[DD-PBE0 on HSE06 geometries] silicon-I, interstitial niobium atom, charge +2, spin 3/2, about Td symmetry, nucleus: Si with 4 Si at 2.35 to 2.36 Å, 4.54 Å from the atom with the most spin, mean of 12 alike (remark: sensitive to the k-mesh; the isotropic part lacks core polarization): ²⁹Si Fermi contact term = -1.98 MHz, anisotropic ²⁹Si hyperfine constant b (A∥ = a + 2b) = 0.15 MHz